Computed values

crystal; symmetry; case; functional; remark; result
a free-standing (-111) film of 6 cation layers cut from monoclinic (P21/c) ZrO2; -; bare, doped with 1 Y for Zr and 1 interstitial H per 44 Å² cell, dopants in the second cation layer; r2SCAN+rVV10; not checked against measurements; "solution energy, taking up bixbyite Y2O3 and H2O and giving off monoclinic ZrO2 -0.006 eV per Y; doping-induced change in the vacuum level difference (dopant-side surface minus opposite surface) 0.08 eV"
hydrogen-passivated Si0.5Ge0.5(100)-2×1 surface (one H on each dimer atom); -; N atom (bonded to H, and to Si of the surface) of intact adsorbed NH, coverage 0.82 per nm²; HSE06 ΔSCF on r2SCAN+rVV10 geometries; "not checked against measurements; one random arrangement of the alloy; at best metastable, as a reacted form is lower; a bond of the surface opens"; N 1s core-level shift with respect to N bound to 3 H atoms in gaseous NH3 -5.00 eV
fcc Ir Σ5 (310)[001] symmetric tilt grain boundary with Mn segregant; -; 1.07 solute atoms per nm²; GGA-PBEsol; "the same calculation in r2SCAN missed its lab check; the functionals disagree on the sign"; ΔE_seg of the lowest-energy segregation site vs. the most stable bulk Ir site (negative = favourable) 0.09 eV
gas-phase reaction Sn(CH3)4 + CH3CH2OH → Sn(CH3CH2O)(CH3)3 + CH4; -; -; ωB97M-V//ωB97X-D3(BJ); -; "H(products) − H(reactants) at 298 K -55.0 kJ mol⁻¹; free enthalpy of reaction ΔrG at 100 °C and 1 bar -49.7 kJ mol⁻¹; free enthalpy of reaction ΔrG at 200 °C and 1 bar -47.5 kJ mol⁻¹; free enthalpy of reaction ΔrG at 300 °C and 1 bar -45.1 kJ mol⁻¹; free enthalpy of reaction ΔrG at 400 °C and 1 bar -42.6 kJ mol⁻¹"
α-quartz SiO2; P3221; P on Si's site next to P on Si's site, net spin 1 μB at charge -1 and 0 μB at charge -2, in a metastable form at charge -1; HSE; one charge is never the lowest (negative U); "charge-state transition level (−1/−2) referenced to the VBM 5.61 eV; charge-state transition level (−1/−2) under the CBM 2.21 eV"
wurtzite GaN; P63mc; Fe on Ga's site next to Sn on Ga's site, net spin 5 μB at charge +1 and 4 μB at charge 0, in a metastable form at charge 0; DD-r2SCAN; such values missed their lab check; FWHM at 0 K of the luminescence from hole capture by a centre of charge 0 0.47 eV
TiN; Fm-3m; dissolved Sc, rich limits set by the pure elements or spontaneous vacancies, ignoring other compounds; PBEsol on r2SCAN geometries; the same calculation in r2SCAN missed its lab check; "equilibrium Ea for Ti-vacancy-assisted diffusion from the ground-state site, Ti-rich 6.49 eV; equilibrium activation energy for diffusion by the Ti vacancy mechanism, relative to its most stable site (N-rich limit) 3.95 eV"
cleavage of MoI4* into MoI3* + I* on a tetragonal MoSi2(112) slab terminated by Si and pre-covered by 6.5 CH3 per nm²; -; 1.24 nm² cell; harmonic transition-state theory on optB88-vdW//rev-vdW-DF2; "the same calculation in rev-vdW-DF2 missed its lab check on clean surfaces' barriers; the surface itself rearranges; the layer has a lower arrangement that the search missed; the barrier may be far too high, as the path may not begin at the reactant's lowest pose; the layer rearranges into a higher form than its reference, and a lower one may exist; close to its periodic image, so may depend on the cell's size; may include a further rebuilding of the surface; getting through the layer probably has a higher barrier; may be too fast, as any rise to the separated fragments isn't counted"; "log10 of the forward rate coefficient in s⁻¹ at 200 °C -0.4; log10 of the forward rate coefficient in s⁻¹ at 300 °C 1.5; log10 of the forward rate coefficient in s⁻¹ at 400 °C 2.9"
tetragonal IrO2; P42/mnm, tetragonal; I interstitial (I(i)), most stable site, I next to 3 O and 1 Ir, host Ir displaced off the lattice sites, I taken from I2 gas; r2SCAN+rVV10 on rescaled r2SCAN geometries; "not checked against measurements; the small cell strains the interstitial, raising its energy"; "solution energy E_sol excluding zero-point energy 8.41 eV; solution energy including r2SCAN zero-point energy 8.44 eV"
CHCHCH* → CHCHC* + H* on Rh(100); -; -; harmonic transition-state theory on r2SCAN+rVV10//rev-vdW-DF2; the same calculation in rev-vdW-DF2 missed its lab check on barriers; "log10 of the forward rate coefficient in s⁻¹ at 200 °C 5.7; log10 of the forward rate coefficient in s⁻¹ at 300 °C 7.0; log10 of the forward rate coefficient in s⁻¹ at 400 °C 7.9; log10 of the backward rate constant in site⁻¹ s⁻¹ at 300 °C and unit coverages 7.0"
amorphous Ga2O3; -; "O atom (bonded to 3 Ga; 3.11 Å from the defect) at interstitial H (charge -1; as a hydroxyl; nearest metals Ga at 2.5 Å, Ga at 2.5 Å, Ga at 2.8 Å, Ga at 2.9 Å and Ga at 3.1 Å)"; HSE06 on r2SCAN geometries; "such values missed their lab check; a learned potential made the glass; metals trap two of the electrons"; ¹⁷O quadrupolar coupling constant C_Q 5.31 MHz
amorphous indium gallium zinc oxide with an atomic ratio of In:Ga:Zn = 3:1:1; -; "In atom (bonded to 5 O; to 6 O without the defect; 2.21 Å from the defect) at an O vacancy (charge +2; the missing O was bonded to 3 In; nearest metals In at 2.2 Å, In at 2.5 Å, In at 3.1 Å, Ga at 3.5 Å and In at 3.5 Å)"; r²SCAN; "such values missed their lab check, which had only other elements; a learned potential made the glass"; "¹¹⁵In NQCC (C_Q) -147 MHz; EFG tensor asymmetry 0.40"
Mn substituting for Mo at the coincidence interface of tetragonal MoSi2(110) with Ti-terminated TiN(111); -; one solute atom per 0.71 nm², matched at 4:9 surface cells, rotated by 0.1°, TiN strained by 0.9% and 0.6%; r²SCAN; "this method missed its lab check; an idealized interface, with no sites tried inside the TiN; the conductor would break within itself first"; "Rice-Wang strengthening energy per solute atom (positive = strengthening, negative = embrittling), solute remaining on the MoSi2 surface -0.64 eV; segregation-induced change in W_sep per unit area (solute staying on the MoSi2 fracture surface) -0.14 J m-2"
amorphous indium gallium zinc oxide with an atomic ratio of In:Ga:Zn = 1:3:2; -; "O atom (bonded to 3 Ga; 2.85 Å from the defect) at an O vacancy with one H 3.8 Å away (charge -1; as H on metal; the missing O was bonded to 3 Ga; the metals nearest to the vacant site are Ga at 1.4 Å, In at 2.1 Å, Zn at 2.4 Å, Ga at 3.3 Å and Ga at 3.4 Å)"; r²SCAN; "such values missed their lab check; a learned potential made the glass; metals trap two of the electrons, and in HSE06 such forms are almost never as stable as charge +1"; "¹⁷O quadrupolar coupling constant C_Q 5.57 MHz; EFG tensor asymmetry 0.62"
hydrogen-passivated Ge(100)-2×1 surface with one hydrogen atom on each dimer atom; -; etch step (*Ge)2(*GeH)GeH + F2(g) → (*Ge)2(*GeH)GeF + HF(g) (F2 replacing H), 1.28 nm² cell; r2SCAN+rVV10; not checked against measurements; energy of the separated products relative to the separated reactants -6.02 eV
ZrO2 in the polar orthorhombic Pca2_1 structure with N substituted on 3.12% and Cl on 3.12% of the anion sites; -; stress-free, Zr32O60N2Cl2 cell; LDA; not checked against measurements; average high-frequency dielectric constant ε∞ 5.69